r²SCAN predicts that the (100) surface of TaNb4Mn4P4 [I4/m] has a surface energy γ of 2.13 J m-2.
r²SCAN predicts that the (102) surface of Fe2CoNi [P4/mmm] has a surface energy γ of 2.18 J m-2.
r²SCAN predicts that the (100) surface of Au2Ga3Al [P4/nmm] has a surface energy γ of 0.98 J m-2.
r²SCAN+U gives the (101) surface of La5Cr5O14 [C2/c] a surface energy γ of 1.48 J m-2.
r²SCAN gives the (001) surface of LiLu(NO3)4 [P1, triclinic] (remark: may be polar) a surface energy γ of 0.11 J m-2.
r²SCAN gives the (510) surface of Na4Li7Cu3SnTe9 [C2221, orthorhombic] a surface energy γ of 0.29 J m-2.
r²SCAN gives the (111) surface of intermetallic Ir2FeGa [Fm-3m, cubic] a surface energy γ of 2.32 J m-2.
r²SCAN predicts that the (10-1) surface of Hf3Ti2N6 [C2/m] has a surface energy γ of 1.34 J m-2.
r²SCAN predicts that the (01-18) surface of ZrCo3 [R-3m] has a surface energy γ of 2.32 J m-2.
r²SCAN gives the (11-20) surface of barium monoaluminate [P6322, hexagonal] a surface energy γ of 1.58 J m-2.
r²SCAN+rVV10 predicts that the (102) surface of Cr2Te2S [Pbcn] (remark: perhaps lowered by a distortion) has a surface energy γ of 0.77 J m-2.
r²SCAN+rVV10 predicts that the (100) surface of palladium(II) disulfate [P21/c, monoclinic] has a surface energy γ of 0.27 J m-2.
r²SCAN gives the (001) surface of potassium copper titanium telluride (K2Cu2TiTe4) [P42/mcm, tetragonal] (remark: may be polar) a surface energy γ of 0.64 J m-2.
r²SCAN gives the (010) surface of magnesium tin nitride [Pna21, orthorhombic] a surface energy γ of 1.76 J m-2.
r²SCAN gives the (0001) surface of calcium platinum tungsten oxide (CaPtW3O12) [R-3, rhombohedral] a surface energy γ of 0.52 J m-2.
r²SCAN predicts that the (100) surface of ordered K0.5Na0.5TcO3 [P4/mmm, tetragonal] has a surface energy γ of 0.95 J m-2.
r²SCAN+U gives the (001) surface of NaCr2Tc4O5F13 [C2, monoclinic] a surface energy γ of 1.14 J m-2.
r²SCAN predicts that the (0001) surface of Zr3Ti3Cr6Ge5Si [P-62m, hexagonal] has a surface energy γ of 2.01 J m-2.
r²SCAN predicts that the (110) surface of Th5Co2Pd13 [C2/m] (no spin) has a surface energy γ of 1.56 J m-2.
r²SCAN+rVV10 predicts that the (01-13) surface of ScBePS [P3m1] has a surface energy γ of 0.90 J m-2.
r²SCAN predicts that the (211) surface of Fe9Ni2Ir5 [P4/mmm] has a surface energy γ of 2.37 J m-2.
r²SCAN predicts that the (10-11) surface of chromium uranium oxide (Cr2UO6) [P-31m, trigonal] has a surface energy γ of 1.43 J m-2.
r²SCAN gives the (051) surface of ordered Be2GaGe1.5Si0.5N5 [C2, monoclinic] (remark: may be polar) a surface energy γ of 2.35 J m-2.
r²SCAN+rVV10 gives the (201) surface of calcium tin sulfide (Ca2SnS4) [Cmmm, orthorhombic] a surface energy γ of 0.47 J m-2.